Simulation summary

When Na2LiPO4 (I-42m, No. 121) is calculated with r2SCAN+D3(BJ)-ATM, the directionally averaged hole effective mass (harmonic mean) is 3.550 m_e.

We ran DFT-PBEsol on ordered In0.4Al0.6P0.8Sb0.2 (R3m, No. 160) and found that its directionally averaged hole effective mass (harmonic mean) is 0.263 m_e, its Hill-averaged shear modulus GH is 35.66 GPa, its isotropic Young's modulus in the Voigt–Reuss–Hill (VRH) scheme is 91.40 GPa, its C11 is 123.5 GPa and its C12 is 45.40 GPa.